Computed values

Mo(110) with 5.4×10¹⁴ Cl/cm² on its terrace, etch step *MoOCl3 + *Cl → MoOCl4(g) (the Mo is an adatom, and takes Cl from the terrace), surface unit cell of 1.12 nm²
functional: transition-state theory on rev-vdW-DF2//r²SCAN+rVV10
remark: not checked against measurements; its electronic state is in doubt; the products lie above the transition state; the saddle may be that of another motion
log10 of the barrier-crossing rate constant in s⁻¹ at 25 °C: -1.7
log10 of the barrier-crossing rate constant in s⁻¹ at 250 °C: 4.4
log10 of the barrier-crossing rate constant in s⁻¹ at 600 °C: 7.6